bare (0001) surface of α-Al$_2$O$_3$, surface O atom (bonded to 2 Al, and to Si of the adsorbate; 0.2 Å above the adsorbate-free surface's top heavy atom) beside intact adsorbed SiH2(NEt2)2, coverage 0.73 per nm² by r²SCAN+rVV10 (remark: partly dissociated, with a bond stretched by over 18%) => length of the shortest oxygen–aluminum bond 1.85 Å, longest O–Al bond 1.94 Å, O(surface)-Si(adsorbate) bond distance 1.74 Å